compound  symmetry  system  method  remark  result  measured
monoclinic BaSrCa2Pt  P2/m  -  r²SCAN+D3(BJ)-ATM  -  DOS within ~0.4 eV of E_F 0.761 states/eV per atom  -
triclinic TiAlBrCl5  P1  -  hybrid DFT (HSE06)  -  maximum local spin moment 0.881 Bohr magnetons  -
alpha-FeSi2  -  (0 0 1) facet, slab thickness = 15.3 Å  r²SCAN+rVV10  -  DOS within ~0.2 eV of E_F 0.395 states/eV per atom  -
orthorhombic LaCo2Ga5  Immm  -  DFT (r2SCAN)  -  lattice parameter a 4.007 Å; unit cell dimension b 6.832 Å; lattice constant c 9.820 Å; density ρ 7.479 g/cm^3; mean nearest-neighbor separation 2.436 Å; average nearest-neighbor distance around Co (CN = 7) 2.417 Å  -
trigonal Pt3TeSSe4  P3m1  Te_Se^× (site 4 of 4), 36 atoms/cell  HSE06+D3(BJ)  -  DOS within ~0.4 eV of E_F 0.164 states/eV per atom  -
monoclinic CrRh2Te4  C2/m  -  PBEsol+DMFT  -  maximum dynamically screened moment of a d shell in the paramagnetic state 3.506 Bohr magnetons; largest equal-time local magnetic moment of any d shell 3.720 Bohr magnetons  -
Ag3Cu  -  (0001)-cut slab, with a thickness of about 9 Å  DFT (PBEsol)  -  lattice parameter a 5.590 Å; mean nearest-neighbor separation 2.731 Å; thickness between the outermost atoms 6.849 Å  -
Nb6MoRu  I4/mmm  (100) surface, 6.8 Å film  DFT (PBEsol)  doubtful  DOS within ~0.2 eV of E_F 1.036 states/eV per atom  -
zinc-blende GaP  F-43m  -  r²SCANh  -  calculated largest energy gap near the Fermi level 2.304 eV; calculated HOMO-LUMO gap 2.304 eV  band gap 2.2 eV (zincblende, 300 K)
trigonal SrAlSi2  P-3m1  H_i^×, 32 atoms/cell  DFT (r2SCAN)  -  DOS within ~0.4 eV of E_F 0.167 states/eV per atom  -
rhombohedral CoNiCu2  R3m  (11-20) facet, slab thickness = 5.0 Å  DFT (LDA)  doubtful: it includes the strain energy of another functional's geometry  surface energy per unit area 3.00 J/m^2  -
monoclinic CaNi4Au8  C2/m  Ca_Ni^×, 26 atoms/cell  DFT (PBEsol)  -  DOS within ~0.4 eV of E_F 0.680 states/eV per atom  -